First-principles data

ZnIn5S8 (F-43m, cubic) | DFT (r2SCAN) | permittivity at 633 nm (ε1): 5.1 | permittivity at 633 nm (ε2): 0.24
LaBiIn2Se4 (P2/m, monoclinic) | hybrid DFT (HSE06) | computed least direct gap: 0.75 eV | computed band gap with spin-orbit coupling: 0.00 eV